We ran HSE06 with spin–orbit coupling on electrons in Tl2TeCl6 [Fm-3m] and found that its Seebeck coefficient at 900 K and a carrier concentration of 1e+18 cm⁻³ is -696 μV K⁻¹, its Seebeck coefficient at 900 K and a carrier concentration of 1e+19 cm⁻³ is -498 μV K⁻¹, its Seebeck coefficient at 900 K and a carrier concentration of 1e+20 cm⁻³ is -301 μV K⁻¹ and its Seebeck coefficient at 900 K and a carrier concentration of 1e+21 cm⁻³ is -115 μV K⁻¹.
When B4 O11 Sc2 Sr2 [P-1, no. 2] is calculated with r2SCAN meta-GGA, the hole Fröhlich parameter αh is 7.55 and the average LO phonon energy is 62 meV.
When ordered Hf0.5Zr0.5O2 [P21, no. 4] (at a temperature of 300 K) is calculated with r2SCAN meta-GGA, the cutoff frequency for 50% of the phonon heat transport is 70 cm-1 and the cutoff frequency for 90% of the phonon heat transport is 250 cm-1.
When LaNiF5 [C2/c] is calculated with r2SCAN+U, the root-mean-square displacement of La along one axis at 298 K is 0.084 Å, the root-mean-square displacement of Ni along one axis at 298 K is 0.085 Å and the root-mean-square displacement of F along one axis at 298 K is 0.154 Å.
When p-type conduction in Bi4 Hf2 Ni4 Zr1 [I-42m, no. 121] is calculated with r2SCAN with spin–orbit coupling (remark: The undoped crystal's own electrons and holes change the coefficient by 10 μV/K or more up to 10¹⁸ per cm³ at 600 K and up to 10²⁰ at 900 K, and the second set's often at heavier doping and lower temperature too. Those values, of which some even have their sign reversed, hang on the gap, and on giving electrons and holes the same relaxation time. HSE06 gives these bands a gap of 0.63 eV), the maximum power factor divided by relaxation time at 300 K is 14 ×10¹⁰ W/(m K² s), the maximum power factor divided by relaxation time at 600 K is 31 ×10¹⁰ W/(m K² s) and the maximum power factor divided by relaxation time at 900 K is 40 ×10¹⁰ W/(m K² s).
We ran HSE06 with spin–orbit coupling on electron carriers in Al1 N1 O1 Zn1 [Pmc21, no. 26] and found that its maximum power factor divided by relaxation time at 300 K is 2.2 ×10¹⁰ W/(m K² s), its maximum power factor divided by relaxation time at 600 K is 6.1 ×10¹⁰ W/(m K² s) and its maximum power factor divided by relaxation time at 900 K is 11 ×10¹⁰ W/(m K² s).
When Ba2 La1 S5 Sn1 [Cmc21, no. 36] is calculated with r2SCAN with spin–orbit coupling (remark: The undoped crystal's own electrons and holes change the coefficient by 10 μV/K or more up to 10²¹ per cm³ at 300 K, up to 10²¹ at 600 K and up to 10²¹ at 900 K, and the second set's often at heavier doping and lower temperature too. Those values, of which some even have their sign reversed, hang on the overlap, and on giving electrons and holes the same relaxation time. r2SCAN can close a real gap. HSE06 gives these bands no gap), the a-axis Seebeck coefficient αa (undoped, T = 300 K) is 2 μV K⁻¹, the a-axis Seebeck coefficient αa (undoped, T = 600 K) is 4 μV K⁻¹, the a-axis Seebeck coefficient αa (undoped, T = 900 K) is 5 μV K⁻¹, the Sb (undoped, 300 K) is 4 μV K⁻¹, the Sb (undoped, 600 K) is 11 μV K⁻¹ and the Sb (undoped, 900 K) is -10 μV K⁻¹.
When Ca1 Mg2 Mo1 N4 [Pmn21, no. 31] is calculated with r2SCAN meta-GGA, the maximum Pockels coefficient r_max is 1.28 pm/V, the max. electro-optic FOM (n³r) is 14.3 pm/V and the maximum n³r/ε with ε along the applied field is 1.29 pm/V.